Within spin-polarised G0W0@HSE06, rhombohedral Ni2ScRuO6 (R3, no. 146) (start: HSE06) is found to have an energy of the lowest unoccupied d state relative to the CBM (G0W0 on HSE06) of 0.00 eV.
orthorhombic chromium(III) oxyhydroxide (Pmn21, no. 31) was studied in spin-polarised G0W0@HSE06, where its energy of the lowest unoccupied d state relative to the CBM (G0W0 on HSE06) equals 0.00 eV.
trigonal KCdCrO3 (P3m1, no. 156) (start: HSE06) was studied in spin-polarised G0W0@HSE06, where its energy of the lowest unoccupied d state relative to the CBM (G0W0 on HSE06) equals 0.43 eV.
Within spin-polarised G0W0@HSE06, 2H-caesium nickel fluoride is found to have an energy of the lowest unoccupied d state relative to the CBM (G0W0 on HSE06) of 0.66 eV.